Simulation summary

Task: estimate the r2SCAN with a full core hole result for an O atom (neighbours Ga at 1.98 Å (which has 5 O), In at 2.16 Å (4 O), In at 2.22 Å (6 O), In at 2.32 Å (6 O)) in amorphous InGaZnO4 cooled from the melt at 3 K/ps (defect-free, quenched sample 2, rearranged to a lower form, 1 eV broadening, energy scale calibrated to ZnO's measured peak) (remark: such values missed their lab check; a learned potential made the glass).
Answer: rising-edge energy at 0.25 Mb in the O K-edge absorption spectrum 531.97 eV, spectral centroid E_c of the oxygen K-edge absorption in the range 528 to 548 eV 538.06 eV, 1st peak energy in O K-XANES (of 3 peaks) 533.5 eV, E_peak (O K-edge XAS, 2nd of 3 peaks) 535.2 eV and O K-edge absorption peak energy (3rd of 3 peaks) 537.4 eV